Crystal & Space group & Case & Method & Result \\
\hline
IrCoLa & Imma & external pressure of 20 GPa & PBEsol+DMFT & largest local d moment surviving at long times in the paramagnet 0.340 μ_B; maximum instantaneous local moment of a d shell 1.487 μ_B; ratio of the quasiparticle effective mass to the band mass 1.438 \\
V$_{5}$Se$_{4}$ & I4/m & [100] axis strained uniaxially by +1.5% & PET-OMAD-S (machine-learned potential) & elastic strain energy 1.467 meV atom⁻¹; uniaxial stress (tension positive) 2.006 GPa \\
AuS2Cl & C2221 & - & TASK & computed direct band gap 1.643 eV \\
GaAl3P2Sb2 & Amm2 & -2% uniaxial strain along [001] & r2SCAN+D3(BJ) & hole effective mass (harmonic mean over directions) 0.243 m0; elastic strain energy 2.293 meV atom⁻¹; uniaxial stress (tension positive) -1.481 GPa \\
ordered In$_{0.75}$Ga$_{0.25}$Te$_{0.25}$S$_{0.75}$ & Pm & -1% (001) biaxial strain & GGA-PBEsol & elastic strain energy 1.151 meV atom⁻¹; half-trace of the in-plane stress tensor (compression negative) -0.696 GPa \\
Fe4Ge & I4/m & spins up-up-down & r²SCAN & N(E) within ~0.4 eV of E$_{F}$ 0.839 states/eV per atom; spin polarization near E$_{F}$ -1.11 %; maximum site-projected spin moment 2.571 μ_B \\
C$_{8}$H$_{6}$N$_{2}$S$_{6}$ & P2$_{1}$/c & - & HSE06+D3(BJ) & electron band mass 0.78 m0 \\
AlCoMn & I4mm & - & GGA-PBEsol & crystal density 6.725 g/cm3; mean nearest-neighbour distance 2.421 angstrom; lattice constant a 2.799 angstrom; cell parameter along the c axis 8.880 angstrom; average nearest-neighbor distance at the 14-coordinate Al site 2.649 angstrom \\
VNaN$_{2}$ & Fd$\bar{3}$m & - & DFT-LDA & heat of formation -0.71 eV per atom \\
NbNaCs$_{2}$OF$_{5}$ & I4mm & [110] axis strained uniaxially by +1% & SevenNet-0 (machine-learned potential) & volume 18.2 Å³ per atom \\
GaMnHf$_{4}$ & P4/mcc & - & DFT-LDA & N(E) within ~0.4 eV of E$_{F}$ 1.209 states/eV per atom \\
GaFeY & P4/nmm & - & r²SCAN & volume 18.9 Å³ per atom \\